Calculated properties

A pair made of a N-on-C substitution and a C vacancy (N_{C}–V_{C}) in zincblende silicon carbide (3C polytype, charge 0, Cs symmetry, atom: the defect's N, with 3 Si as neighbours) was studied in RPBE at r2SCAN's lattice, where its Einstein wavenumber ν̃_E in the stiffest direction with the remaining atoms held fixed equals 696 cm-1.